First-principles data

a-SiO<sub>2</sub> with an OH site density of 4.1 sites/nm², reaction [C4H9O3P]H* + Ru(EtCp)(dmpd) → [C4H9O3P]Ru(EtCp)* + Hdmpd (Ru(EtCp)(dmpd) = (2,4-dimethylpentadienyl)(ethylcyclopentadienyl)ruthenium) at a full inhibitor layer of butylphosphonic acid (bound by BuPO3H2 + OH* → PC4H10O3* + H2O; 3.4 per nm²), 1.45 nm² surface unit cell, gas-phase pressure of 10 Pa / transition-state theory on optB88-vdW//r2SCAN+rVV10 (remark: not checked against measurements; a higher saddle may lie on the way; an unconfirmed saddle; one patch of a glass that a learned potential made; the slab has a lower form; with estimated vibrations) / Arrhenius activation energy for reaction from the adsorbed state (250 °C): 1.51 eV / log10[k(250 °C)/s⁻¹] for the adsorbed precursor state reacting: -0.4 / log10(k<sub>rev</sub>/s⁻¹) at 250 °C: 0.8 / log10 of forward reaction events per site per second at 250 °C, disregarding the reverse reaction: -5.9